First-principles data

DFT (r2SCAN) predicts that lithium magnesium fluoride (LiMgF3) [R3c] has a mean atoms-in-molecules (AIM) basin volume for Li of 2.9 Å³, a mean atoms-in-molecules (AIM) basin volume for Mg of 4.4 Å³ and a mean atoms-in-molecules (AIM) basin volume for F of 14.0 Å³.
DFT (r2SCAN) predicts that Na3Eu3AlP4 [P63mc] has a mean atoms-in-molecules (AIM) basin volume for Na of 11.1 Å³, a mean atoms-in-molecules (AIM) basin volume for Eu of 21.5 Å³, a mean atoms-in-molecules (AIM) basin volume for Al of 6.4 Å³ and a mean atoms-in-molecules (AIM) basin volume for P of 41.1 Å³.